r²SCAN+rVV10 predicts that CuSnP (C2/m) has a formation energy of 0.00 eV per atom.

r²SCAN+rVV10 gives SnMoSe5 (P3m1) a net magnetic moment of 0.00 μB per atom.